According to r²SCAN, a (112̄) slab of monoclinic Mn₄Co₄GeSi₃ (space group Pm) has a surface energy of 1.95 J/m2.
At the r²SCAN level, a (111) slab of cubic Zn₄Be₃Ge₃O₁₃ (space group P4̄3n) (remark: may be polar) shows a surface energy of 1.21 J/m2.
According to r²SCAN, a (110) slab of cubic Sc₃GaN (space group Pm3̄m) has a surface energy of 1.82 J/m2.
According to r²SCAN, a (001) slab of orthorhombic K₅Te (space group Pmmn) has a surface energy of 0.09 J/m2.
At the r²SCAN+rVV10 level, a (0001) slab of trigonal BiSbB₃N₃ (space group P3) shows a surface energy of 0.14 J/m2.
According to r²SCAN+rVV10, a (022̄1) slab of rhombohedral Sr₄Ga₈Ge₁₅ (space group R3) has a surface energy of 0.97 J/m2.
According to PBEsol, a (021) slab of monoclinic Ba₃Al₆Si₂O₁₆ (space group C2) has a surface energy of 1.26 J/m2.
According to r²SCAN+rVV10, a (112̄0) slab of trigonal NdYIn₂O₆ (space group P31m) has a surface energy of 1.16 J/m2.
At the r²SCAN level, the (110) surface of BaW6Br3Cl11 (space group P1) shows a surface energy of 0.12 J/m2.
At the r²SCAN level, a (0001) slab of rhombohedral IrPtSb₃ (space group R3̄) shows a surface energy of 0.90 J/m2.
According to r²SCAN+rVV10, a (103) slab of tetragonal In₂ClF₂ (space group I4/mmm) (remark: perhaps lowered by a distortion) has a surface energy of 0.13 J/m2.
According to r²SCAN, a (001) slab of orthorhombic Pt₁₀Zn₇Ga₃ (space group Pmm2) has a surface energy of 1.38 J/m2.
According to r²SCAN+rVV10, a (101̄4) slab of rhombohedral Sb₄TeSe₅ (space group R3̄m) has a surface energy of 0.36 J/m2.
According to r²SCAN, a (123̄0) slab of β-silicon nitride (space group P6₃/m) has a surface energy of 2.44 J/m2. In the lab, Si3N4 (phase not stated) shows a mean surface energy of 1.8 J/m² (clean powder surface).
At the r²SCAN+U level, a (100) slab of monoclinic WMoO₆ (space group P2₁/c) (remark: perhaps lowered by a distortion) shows a surface energy of 0.53 J/m2.
According to r²SCAN, a (011) slab of orthorhombic magnesium heptaboride (MgB₇) (space group Imma) has a surface energy of 2.78 J/m2.